Computed values

Formula	Case	Method	Remark	Result
MgZnO₂:Mo (Pmc2₁, No. 26) with Mo substituting for 3.12% of the Mg (6.6×10²⁰ cm⁻³)	ordered alloy, periodic array of neutral dopants, at the undoped r2SCAN lattice, site symmetry 1, no spin-orbit coupling	TASK on r²SCAN geometries	not checked against measurements; another form is close in energy, and other methods may prefer it; dopant states pin the Fermi level, so the carrier count is an estimate	Mo character of the CBM 10 %; CBM spin splitting (minority − majority) 0.002 eV
substitutional carbon (C_O) with additional fluorine near the a-Al₂O₃/a-InGaZnO₄ heterointerface	1.2 Å into the amorphous InGaZnO4 from interface 1	HSE06	one site in one model; its depth differs with its charge	integrated spin density in charge state +5 0.00 Bohr magnetons